DFT results

Formula  Case  Functional  Remark  Result
amorphous In-Ga-Zn oxide (In:Ga:Zn = 3:2:1)  In atom (neighbours O at 2.06, 2.17, 2.22, 2.24 and 2.40 Å; H at 1.80 Å; nearest metal Ga at 3.20 Å; 1.8 Å from the defect) at an O vacancy holding one H (charge +1; as H on metal; the missing O was bonded to 2 In and 2 Ga; nearest metals In at 2.0 Å, Ga at 2.3 Å, In at 2.3 Å, Ga at 2.4 Å and In at 2.9 Å)  LAK on r2SCAN geometries  such values missed their lab check, which had only other elements; a learned potential made the glass  ¹¹⁵In NMR quadrupolar coupling parameter C_Q -340 MHz; quadrupole asymmetry parameter η 0.87
non-crystalline In–Ga–Zn oxide with [In]:[Ga]:[Zn] = 4:2:3  In atom (bonded to 6 O; 3.21 Å from the defect) at interstitial H (charge -1; as H on metal; nearest metals Zn at 1.7 Å, In at 2.0 Å, Zn at 2.4 Å, Ga at 3.2 Å and In at 3.2 Å)  LAK on r2SCAN geometries  such values missed their lab check, which had only other elements; a learned potential made the glass; usually not the lowest form at this charge  ¹¹⁵In NMR quadrupolar coupling parameter C_Q -152 MHz
amorphous InGaZnO4 (cooled at 3 K/ps)  In atom (bonded to 5 O; 3.03 Å from the defect) at interstitial H (charge +1; as a hydroxyl; nearest metals Ga at 2.3 Å, Ga at 2.7 Å, In at 2.8 Å, Zn at 2.9 Å and In at 3.0 Å)  LAK on r2SCAN geometries  such values missed their lab check, which had only other elements; a learned potential made the glass; includes a lasting rearrangement of the glass  ¹¹⁵In NMR quadrupolar coupling parameter C_Q 129 MHz
non-crystalline In–Ga–Zn oxide with [In]:[Ga]:[Zn] = 2:1:1  In atom (bonded to 5 O; 3.51 Å from the defect) at interstitial H (charge -1; as H on metal; nearest metals In at 1.8 Å, In at 1.9 Å, Ga at 2.8 Å, In at 3.4 Å and Ga at 3.5 Å)  r²SCAN  such values missed their lab check, which had only other elements; a learned potential made the glass; usually not the lowest form at this charge  ¹¹⁵In NMR quadrupolar coupling parameter C_Q -286 MHz; quadrupole asymmetry parameter η 0.77
non-crystalline In–Ga–Zn oxide with [In]:[Ga]:[Zn] = 2:3:1  In atom (bonded to 6 O; 3.54 Å from the defect) at an O vacancy (charge +2; the missing O was bonded to 2 In, 1 Ga and 1 Zn; nearest metals Ga at 1.7 Å, Zn at 2.1 Å, In at 2.4 Å, In at 2.5 Å and In at 3.5 Å)  HSE06 on r2SCAN geometries  such values missed their lab check, which had only other elements; a learned potential made the glass; includes a lasting rearrangement of the glass  ¹¹⁵In NMR quadrupolar coupling parameter C_Q -124 MHz
amorphous In-Zn oxide (In:Zn = 1:1)  In atom (bonded to 6 O; 3.73 Å from the defect) at an O vacancy holding one H (charge +1; as H on metal; the missing O was bonded to 4 In; nearest metals In at 2.1 Å, In at 2.1 Å, In at 2.4 Å, In at 2.5 Å and In at 3.6 Å)  HSE06 on r2SCAN geometries  such values missed their lab check, which had only other elements; a learned potential made the glass  ¹¹⁵In NMR quadrupolar coupling parameter C_Q 167 MHz
a-In-Zn-O (cation ratio In:Zn = 5:1)  In atom (bonded to 4 O at 2.07 to 2.13 Å), non-defective cell, melt-quench realization 2  r²SCAN  such values missed their lab check, which had only other elements; a learned potential made the glass  ¹¹⁵In NMR quadrupolar coupling parameter C_Q 134 MHz; quadrupole asymmetry parameter η 0.15
a-In-Ga-O (cation ratio In:Ga = 3:1)  In atom (bonded to 5 O; 3.75 Å from the defect) at an O vacancy holding one H (charge +1; as H on metal; the missing O was bonded to 2 In and 1 Ga; nearest metals Ga at 1.8 Å, In at 2.6 Å, In at 2.6 Å, Ga at 2.9 Å and In at 3.6 Å)  r²SCAN  such values missed their lab check, which had only other elements; a learned potential made the glass; the sign means little, as η is near 1  ¹¹⁵In NMR quadrupolar coupling parameter C_Q 328 MHz; quadrupole asymmetry parameter η 0.91
In₂O₃ in the amorphous state  In atom (bonded to 6 O at 2.08 to 2.46 Å), non-defective cell, melt-quench realization 2  r2SCAN with semicore states  such values missed their lab check, which had only other elements; a learned potential made the glass  ¹¹⁵In NMR quadrupolar coupling parameter C_Q 185 MHz
non-crystalline In–Ga–Zn oxide with [In]:[Ga]:[Zn] = 4:1:1  In atom (bonded to 5 O; 3.01 Å from the defect) at interstitial H (charge +1; as a hydroxyl; nearest metals Zn at 2.5 Å, In at 2.6 Å, Ga at 2.6 Å, In at 2.7 Å and In at 3.0 Å)  r²SCAN  such values missed their lab check, which had only other elements; a learned potential made the glass  ¹¹⁵In NMR quadrupolar coupling parameter C_Q -288 MHz; quadrupole asymmetry parameter η 0.79
a-In-Zn-O (cation ratio In:Zn = 1:3)  In atom (with a share of the trapped electrons; neighbours O at 2.13, 2.15, 2.27 and 2.35 Å; nearest metal Zn at 2.70 Å; 6.16 Å from the defect) at interstitial H (charge -1; as a hydroxyl; nearest metals Zn at 2.4 Å, In at 2.5 Å, Zn at 2.6 Å, In at 2.6 Å and Zn at 2.8 Å)  r²SCAN  such values missed their lab check, which had only other elements; a learned potential made the glass; metals trap two of the electrons, and in HSE06 such forms are almost never as stable as charge +1; includes a lasting rearrangement of the glass  ¹¹⁵In NMR quadrupolar coupling parameter C_Q 176 MHz; quadrupole asymmetry parameter η 0.67
amorphous In-Ga-Zn oxide (In:Ga:Zn = 1:2:1)  In atom (with a share of the trapped electrons; neighbours O at 2.16, 2.16 and 2.17 Å; nearest metal Ga at 2.75 Å; 1.55 Å from the defect) at an O vacancy (charge 0; the missing O was bonded to 1 In and 2 Ga; nearest metals In at 1.6 Å, Ga at 1.7 Å, Ga at 2.1 Å, Ga at 3.5 Å and Ga at 3.7 Å)  HSE06 on r2SCAN geometries  such values missed their lab check, which had only other elements; a learned potential made the glass  ¹¹⁵In NMR quadrupolar coupling parameter C_Q -407 MHz; quadrupole asymmetry parameter η 0.37
non-crystalline In–Ga–Zn oxide with [In]:[Ga]:[Zn] = 3:1:2  In atom (bonded to 5 O; to 6 O without the defect; 3.69 Å from the defect) at interstitial H (charge -1; as a hydroxyl; nearest metals Zn at 2.3 Å, In at 2.4 Å, In at 2.7 Å, In at 2.8 Å and In at 3.0 Å)  HSE06 on r2SCAN geometries  such values missed their lab check, which had only other elements; a learned potential made the glass; metals trap two of the electrons, and in HSE06 such forms are almost never as stable as charge +1; includes a lasting rearrangement of the glass  ¹¹⁵In NMR quadrupolar coupling parameter C_Q 156 MHz
amorphous In-Zn oxide (In:Zn = 1:2)  In atom (bonded to 6 O; 3.48 Å from the defect) at an O vacancy (charge +2; the missing O was bonded to 4 In; nearest metals In at 2.4 Å, In at 2.4 Å, In at 2.5 Å, In at 2.7 Å and Zn at 3.0 Å)  LAK on r2SCAN geometries  such values missed their lab check, which had only other elements; a learned potential made the glass; the structure isn't a minimum in HSE06  ¹¹⁵In NMR quadrupolar coupling parameter C_Q 238 MHz
a-In-Ga-O (cation ratio In:Ga = 1:1)  In atom (with a share of the trapped electrons; neighbours O at 2.10, 2.17, 2.40 and 2.64 Å; nearest metal In at 3.02 Å; 4.35 Å from the defect) at interstitial H (charge -1; as a hydroxyl; nearest metals Ga at 2.4 Å, Ga at 2.4 Å, Ga at 2.6 Å, In at 2.9 Å and In at 3.1 Å)  HSE06 on r2SCAN geometries  such values missed their lab check, which had only other elements; a learned potential made the glass; it may ionize in a larger cell; metals trap two of the electrons, and in HSE06 such forms are almost never as stable as charge +1; includes a lasting rearrangement of the glass  ¹¹⁵In NMR quadrupolar coupling parameter C_Q 297 MHz; quadrupole asymmetry parameter η 0.48
amorphous In-Ga-Zn oxide (In:Ga:Zn = 2:1:2)  In atom (with a share of the trapped electrons; neighbours O at 2.10, 2.14, 2.16 and 2.47 Å; nearest metal Ga at 2.65 Å; 2.58 Å from the defect) at interstitial H (charge -1; as a hydroxyl; nearest metals Zn at 2.3 Å, In at 2.5 Å, Zn at 2.5 Å, In at 2.6 Å and Ga at 2.7 Å)  LAK on r2SCAN geometries  such values missed their lab check, which had only other elements; a learned potential made the glass; it may ionize in a larger cell; metals trap two of the electrons, and in HSE06 such forms are almost never as stable as charge +1; includes a lasting rearrangement of the glass  ¹¹⁵In NMR quadrupolar coupling parameter C_Q -321 MHz; quadrupole asymmetry parameter η 0.73
a-In-Zn-O (cation ratio In:Zn = 2:1)  In atom (bonded to 6 O; 2.74 Å from the defect) at an O vacancy holding two H (charge +2; as one H on metal and a hydroxyl; the missing O was bonded to 2 In and 2 Zn; nearest metals In at 2.0 Å, Zn at 2.1 Å, In at 2.7 Å, Zn at 3.3 Å and Zn at 3.4 Å)  LAK on r2SCAN geometries  such values missed their lab check, which had only other elements; a learned potential made the glass; the sign means little, as η is near 1  ¹¹⁵In NMR quadrupolar coupling parameter C_Q -167 MHz
non-crystalline In–Ga–Zn oxide with [In]:[Ga]:[Zn] = 10:1:1  In atom (bonded to 5 O at 2.08 to 2.22 Å), non-defective cell, melt-quench realization 3  r2SCAN with semicore states  such values missed their lab check, which had only other elements; a learned potential made the glass  ¹¹⁵In NMR quadrupolar coupling parameter C_Q 127 MHz
non-crystalline In–Ga–Zn oxide with [In]:[Ga]:[Zn] = 1:1:4  In atom (bonded to 5 O; 3.60 Å from the defect) at an O vacancy holding one H (charge +1; as H on metal; the missing O was bonded to 1 Ga and 3 Zn; nearest metals Ga at 1.7 Å, Zn at 1.9 Å, Zn at 2.5 Å, Zn at 2.6 Å and Zn at 3.2 Å)  HSE06 on r2SCAN geometries  such values missed their lab check, which had only other elements; a learned potential made the glass; includes a lasting rearrangement of the glass  ¹¹⁵In NMR quadrupolar coupling parameter C_Q 175 MHz